Within PET-OMat-S+D3(BJ) (machine-learned potential), ordered In0.4Al0.4Ga0.2P0.8As0.2 [Imm2, no. 44] is found to have a bulk modulus of 73 GPa. Within GGA-PBEsol, Zn2GaPN4 [I-4] is found to have a bulk modulus of 197 GPa. Ti2CuB2 [P4/mbm] was studied in GGA-PBEsol, where its bulk modulus equals 208 GPa. Within PET-OMAD-S (machine-learned potential), ordered Mg0.5Hg0.5S [Pmn21, no. 31] is found to have a bulk modulus of 57 GPa. ordered Sr0.8Ca0.2O [I4/m, no. 87] was studied in HSE, where its bulk modulus equals 96 GPa. AgAuS [P21/m] was studied in rVV10, where its bulk modulus equals 37 GPa. BaSr3S4 [P4/mmm] was studied in GGA-PBEsol, where its bulk modulus equals 51 GPa. RhBaAsO6 [P312, no. 149] was studied in GGA-PBEsol, where its bulk modulus equals 105 GPa. Within PET-OMat-S (machine-learned potential), LiCd2GaSe4 [I-4] is found to have a bulk modulus of 40 GPa. the Zn-Ga-Al compound ZnGaAl [F-43m, no. 216] was studied in SevenNet-0 (machine-learned potential), where its bulk modulus equals 60 GPa. HgLi2SiSe4 [I-4, no. 82] was studied in PET-MAD-S 1.6 (machine-learned potential), where its bulk modulus equals 35 GPa. MgZnSiS4 [Imma] was studied in BEEF-vdW, where its bulk modulus equals 78 GPa. LuTaGe4 [Amm2] was studied in PET-OMAD-S (machine-learned potential), where its bulk modulus equals 105 GPa. Within PET-OMat-S (machine-learned potential), Al3CuNiPdY3 [P-6, no. 174] is found to have a bulk modulus of 85 GPa. Within optPBE-vdW, the lanthanum gallium indium oxide LaGaIn2O6 [R-3, no. 148] is found to have a bulk modulus of 118 GPa. the Ag-Pd-Au-Sn compound Ag2Pd2AuSn [P1, no. 1] was studied in PET-OMat-S (machine-learned potential), where its bulk modulus equals 113 GPa. Within rVV10, LuBr2Cl [P1, no. 1] is found to have a bulk modulus of 15 GPa. Ca8N2Bi2TeSe [Amm2] was studied in GGA-PBEsol, where its bulk modulus equals 48 GPa. Mn3ZnO4 [P-43m] was studied in PET-OMat-S (machine-learned potential) (remark: not the ground state), where its bulk modulus equals 109 GPa. Within PET-OMat-S (machine-learned potential), Al2SSe2 [I41md, no. 109] is found to have a bulk modulus of 27 GPa. Within PET-OMat-S (machine-learned potential), the Nb-Zn compound Nb2Zn [I4/mmm, no. 139] is found to have a bulk modulus of 145 GPa. the zinc hafnium oxide Zn2HfO4 [Fd-3m, no. 227] was studied in GGA-PBEsol, where its bulk modulus equals 172 GPa. B2 ZnSc [Pm-3m, no. 221] was studied in GGA-PBEsol, where its bulk modulus equals 83 GPa. CaSr2O2ClBr [I4mm, no. 107] was studied in MACE-MPA-0 (machine-learned potential), where its bulk modulus equals 50 GPa.